Computed values

Within r²SCAN, an In atom (bonded to 5 O; 3.79 Å from the defect) at an O vacancy holding one H (charge +1; as H on metal; the missing O was bonded to 2 Ga and 1 Zn; nearest metals Ga at 1.7 Å, Zn at 1.8 Å, Ga at 2.1 Å, Zn at 3.6 Å and In at 3.6 Å) in a-InGaZnO4 obtained at a quenching rate of 3 K ps⁻¹ (remark: such values missed their lab check, which had only other elements; a learned potential made the glass; includes a lasting rearrangement of the glass) is found to have a ¹¹⁵In nuclear quadrupole coupling constant (C_Q) of 139 MHz and a quadrupole asymmetry parameter η of 0.82.